Simulation summary

Formula  Symmetry  Case  Method  Remark  Binding energy (positive if they attract) (Fermi level at the conduction band's bottom) [eV]
monoclinic hafnia  No. 14  Sn-N pair (Sn_Hf–N_O)  HSE06  some electrons of N_O–Sn_Hf(-3) may be the host's own  -0.68